According to r²SCAN+rVV10, Zr<sub>2</sub>Se<sub>3</sub>Te [P-6m2, #187] (on the lattice of Nb2Se3Te) has a computed bandgap of 0.00 eV.
At the PBEsol level, Cu2ScAlS4 [I-42m] (remark: doubtful) shows a hole conductivity effective mass (directional harmonic mean) of 1.232 m_0.
At the PET-OMat-S (machine-learned potential) level, K<sub>2</sub>GaO<sub>2</sub>F [P-3m1, #164] shows a Hill shear modulus of 31.01 GPa, an E<sub>VRH</sub> of 82.04 GPa, a C11 of 109.6 GPa, a C12 of 76.16 GPa, a C13 of 39.38 GPa and a C33 of 166.5 GPa.
At the LDA level, ZrSn2S6 [R-3] (on the lattice of ZrSn2Se6) shows a lowest ω<sub>opt</sub>(Γ) (< 0 if imaginary) of -48.96 cm-1.
According to TM, MgGe<sub>2</sub>O<sub>5</sub> [Cmcm, #63] (remark: doubtful: the cell isn't fully relaxed) has a computed bandgap of 2.59 eV.
At the HSE06 level, VCo [Pm-3m] (on the lattice of VRu) (remark: without LO-TO splitting) shows a top zone-centre optical mode of 242 cm-1.
At the PET-MAD-S 1.6 (machine-learned potential) level, MgIn2S4 [I-4] shows a C44 of 25.61 GPa, an ω<sub>max</sub>(Γ) of the simulation cell of 348.5 cm-1, a Poisson's ratio (Voigt–Reuss–Hill average) of 0.289, a polycrystalline P-wave velocity of 3.924 km s⁻¹, a S-wave velocity of the polycrystalline material of 2.139 km s⁻¹ and a Debye temperature (elastic) of 241.2 K.
According to PBEsol, Co<sub>2</sub>FeSi [Fm-3m, #225] (+1.5% biaxial strain in the (001) plane) has a mean atomic volume of 10.8 A^3/atom.
According to r²SCAN+D3(BJ), RhClI<sub>2</sub> [C2/m, #12] has a mean atomic volume of 29.8 A^3/atom.
According to LDA, ZrGaAl<sub>2</sub> [I4/mmm, #139] has a heat of formation of -0.54 eV atom⁻¹.
At the HSE06 level, Be<sub>2</sub>SnGeP<sub>4</sub> [I-4, #82] (-0.5% biaxial strain in the (001) plane) (remark: without LO-TO splitting) shows a top zone-centre optical mode of 615 cm-1.
According to PBEsol, FeRh4 [I4/m] (remark: not the ground state) has a C13 of 195.0 GPa, a C33 of 369.6 GPa, a C44 of 180.6 GPa, an ω<sub>max</sub>(Γ) of the simulation cell of 235.2 cm-1, a largest local magnetic moment (spin contribution) of 2.781 Bohr magnetons and a Poisson's ratio (Voigt–Reuss–Hill average) of 0.270.
At the LDA level, Ta<sub>5</sub>Pd<sub>2</sub> [I4/mmm, #139] (+0.8% biaxial strain in the (001) plane) shows a DOS near E<sub>F</sub> (about ±0.2 eV) of 0.846 states/eV per atom.
According to SOGGA, MgLa2ZrO6 [R-3] has a mean atomic volume of 12.9 A^3/atom.
According to LDA, CSbO<sub>3</sub> [R-3m, #166] (remark: without LO-TO splitting) has a top zone-centre optical mode of 1518 cm-1.
According to r²SCAN, RbCu<sub>3</sub>Se<sub>2</sub> [P-3m1, #164] has an a-axis lattice constant of 5.266 Å, a theoretical density of 4.427 g/cc and an average nearest-neighbour interatomic distance of 2.489 Å.